Calculated properties

According to PET-MAD-S 1.6 (machine-learned potential), BeCdZnTe3 (P3m1) has an average volume per atom of 28.6 Å³/atom. At the r²SCAN level, the (010) surface of Y2ScAlN4 (C2/m) (8.1 Å film) (remark: doubtful: it includes the strain energy of another functional's geometry) shows a γ<sub>surf</sub> of 2.28 J m-2.